tetragonal YSi$_2$(001) contact on tetragonal Cu$_2$CdSnS$_4$(001) by r²SCAN+rVV10 with HSE06 band edges (remark: this method failed a lab check: a barrier's change between two metals on one substrate) => n-SBH 0.105 eV, p-SBH 0.965 eV
Yb3Si5 on InAlP2(110) by r²SCAN with HSE06 band edges (remark: this method failed a lab check: a barrier's change between two contacts on one III–V crystal; this method failed a lab check: a barrier's change between two nitrides or other such compounds on Si or Ge) => n-SBH 0.981 eV, p-SBH 1.25 eV
CsCl-type PrCd(110) contact on orthorhombic Ag$_2$SiO$_3$(001) by r²SCAN+rVV10 with HSE06 band edges (remark: this method failed a lab check: a barrier's change between two metals on one substrate; 4f levels left out) => n-SBH 0.202 eV, p-SBH 1.82 eV
L10 MnPt(101) contact on orthorhombic AlInN$_2$(010) [wurtzite (10-10)] by r²SCAN+rVV10 with HSE06 band edges (remark: this method failed a lab check: a barrier's change between two metals on one substrate) => n-SBH 0.870 eV, p-SBH 1.65 eV
Pm-3m ThTe(110) on R-3m RbSmO2(10-14) by r²SCAN+rVV10 with HSE06 band edges (remark: this method failed a lab check: a barrier's change between two metals on one substrate; 4f levels left out) => n-SBH 0.298 eV, p-SBH 4.59 eV
Im-3m Ta(110) on F-43m AlSb(110) by r²SCAN+rVV10 with HSE06 band edges (remark: this method failed a lab check: a barrier's change between two metals on one substrate) => n-SBH 0.797 eV, p-SBH 0.758 eV
cubic LaRh$_2$(111) contact on antifluorite Li$_2$O(111) by r²SCAN+rVV10 with HSE06 band edges (remark: this method failed a lab check: a barrier's change between two metals on one substrate) => n-SBH 1.73 eV, p-SBH 4.94 eV
cubic ZrRu(100) contact on cubic CaS(100) by r²SCAN+rVV10 with HSE06 band edges (remark: this method failed a lab check: a barrier's change between two metals on one substrate) => n-SBH 0.752 eV, p-SBH 2.64 eV